First-principles data

Formula  Case  Method  Remark  Result
gas-phase abstraction NbH3Cp2 + Cl → NbH2Cp2 + HCl  -  ωB97M-V//ωB97X-D3(BJ)  this method missed its lab check on transition metals' reaction enthalpies  enthalpy of reaction at 298 K -182.4 kJ/mol; reaction free energy ΔG at 100 °C and 1 bar -193.8 kJ/mol; reaction free energy ΔG at 200 °C and 1 bar -196.7 kJ/mol; reaction free energy ΔG at 300 °C and 1 bar -199.5 kJ/mol; reaction free energy ΔG at 400 °C and 1 bar -202.2 kJ/mol
gas-phase silylation Co(tmeda)Cl2 + SiH2Cl2 → Co(SiHCl2)(tmeda)Cl + HCl  tmeda: tetramethylethylenediamine  PBE0-D3(BJ)//ωB97X-D3(BJ)  not checked against measurements  enthalpy of reaction at 298 K 103.8 kJ/mol